DFT results

crystal & theory & remark & result \\
\hline
Fm-3m HfN(100) on Pnma TiSi(210) & r2SCAN+rVV10 & - & separation work 2.17 J/m^2; minimum interfacial distance 2.46 Å; Φ(HfN) − Φ(TiSi) -2.27 eV \\
Al-terminated 312 MAX-structured Ti₃AlC₂(0001) covered by Bi(0001) & r2SCAN+rVV10 & - & ideal work of separation (W_sep) 0.83 J/m^2; interfacial work of adhesion (bounded above by 2γ of the metal) 0.62 J/m^2; wetting angle θ 0 degrees; equilibrium interfacial distance d0 2.56 Å \\
Pt(111) on Ti-ended PbTiO3(100) (tetragonal perovskite structure) & r2SCAN+rVV10 & this method failed a lab check: a work of adhesion's change between two substrates & ideal work of separation (W_sep) 1.26 J/m^2; interfacial work of adhesion (bounded above by 2γ of the metal) 1.26 J/m^2; wetting angle θ 114 degrees \\
orthorhombic MgTe₂O₅(110)/tetragonal Ba₂ZrO₄(110) stack & r2SCAN+rVV10 & - & separation work 1.12 J/m^2; minimum interfacial distance 2.03 Å; dipole potential step across the interface 1.25 eV \\
B-type pentoxide-structured Nb₂O₅(110) covered by Ir(111) & r2SCAN+rVV10 & this method failed a lab check: a work of adhesion's change between two substrates & ideal work of separation (W_sep) 1.28 J/m^2; interfacial work of adhesion (bounded above by 2γ of the metal) 1.28 J/m^2; wetting angle θ 124 degrees \\
orthorhombic Sb₂S₃(100)/tetragonal SmSF(001) stack & r2SCAN+rVV10 & - & separation work 0.36 J/m^2; minimum interfacial distance 2.96 Å; dipole potential step across the interface -0.47 eV \\
pyrochlore La₂Sn₂O₇(100)/t-ZrO₂(001) stack & r2SCAN+rVV10 & - & separation work 1.85 J/m^2; minimum interfacial distance 2.14 Å; dipole potential step across the interface -0.84 eV \\
Pmn21 Cu2ZnSiS4(010) on P63mc ZnS(10-10) [4H polytype] & r2SCAN+rVV10 & - & separation work 0.57 J/m^2; minimum interfacial distance 2.29 Å; dipole potential step across the interface -0.35 eV \\
Ti-terminated 211 MAX-structured Ti₂GaC(0001) covered by Cd(0001) & r2SCAN+rVV10 & - & ideal work of separation (W_sep) 3.10 J/m^2; interfacial work of adhesion (bounded above by 2γ of the metal) 0.92 J/m^2; wetting angle θ 0 degrees; equilibrium interfacial distance d0 2.42 Å \\
cubic BaNbO₃(100)/cubic PbS(100) stack & r2SCAN+rVV10 & this method failed a lab check: work of separation & separation work 1.50 J/m^2 \\
δ-MoN-structured MoN(0001) covered by Ca(111) & r2SCAN+rVV10 & this method failed its lab check & ideal work of separation (W_sep) 3.37 J/m^2; wetting angle θ 0 degrees \\
P4/mmm MnIr(110) on P63mc CdSe(11-20) & r2SCAN+rVV10 & this method failed a lab check: work of separation & separation work 2.10 J/m^2 \\
hexagonal GaN(112̄0)/orthorhombic CdP₂(100) stack & r2SCAN+rVV10 & - & separation work 0.98 J/m^2; minimum interfacial distance 2.35 Å; dipole potential step across the interface 0.50 eV \\
Pm-3m ScPt(111) on Pa-3 RuS2(100) & r2SCAN+rVV10 & this method failed a lab check: work of separation & separation work 2.56 J/m^2 \\
orthorhombic BaZnOS(010)/tetragonal InGaP₂(001) [zincblende (100)] stack & r2SCAN+rVV10 & - & separation work 0.53 J/m^2; minimum interfacial distance 2.59 Å; dipole potential step across the interface -0.44 eV \\
trigonal Pr₂O₂S(0001)/hexagonal MoTe₂(0001) stack & r2SCAN+rVV10 & - & separation work 0.38 J/m^2; minimum interfacial distance 3.16 Å; dipole potential step across the interface -0.09 eV \\
Pnma GeS(100) on I-42d CdSnP2(110) & r2SCAN+rVV10 & - & separation work 0.40 J/m^2; minimum interfacial distance 2.50 Å; dipole potential step across the interface -0.17 eV \\
Pm-3m ZrIr3(110) on Fm-3m Co2FeAl(110) & r2SCAN+rVV10 & - & separation work 5.04 J/m^2; minimum interfacial distance 2.48 Å; Φ(ZrIr₃) − Φ(Co₂FeAl) -0.12 eV \\
orthorhombic AuSn₄(110)/cubic Na₂S(110) stack & r2SCAN+rVV10 & this method failed a lab check: work of separation & separation work 0.57 J/m^2 \\
pyrite CuS₂(100)/monoclinic BiSe₂(100) stack & r2SCAN+rVV10 & this method failed a lab check: work of separation & separation work 0.45 J/m^2 \\
TiSi₂(010) (C54 type) covered by Ag(001) & r2SCAN+rVV10 & - & ideal work of separation (W_sep) 1.97 J/m^2; interfacial work of adhesion (bounded above by 2γ of the metal) 1.97 J/m^2; wetting angle θ 58 degrees; equilibrium interfacial distance d0 1.76 Å \\
B2 PrCd(110)/bixbyite Gd₂O₃(110) stack & r2SCAN+rVV10 & this method failed a lab check: work of separation & separation work 1.90 J/m^2 \\
Al(111) on OsB2(110) (ruthenium diboride structure) & r2SCAN+rVV10 & this method failed its lab check & ideal work of separation (W_sep) 2.69 J/m^2; interfacial work of adhesion (bounded above by 2γ of the metal) 2.06 J/m^2; wetting angle θ 0 degrees \\
cubic NbC(100)/tetragonal YSi₂(001) stack & r2SCAN+rVV10 & - & separation work 1.51 J/m^2; minimum interfacial distance 1.85 Å; Φ(NbC) − Φ(YSi₂) -0.90 eV \\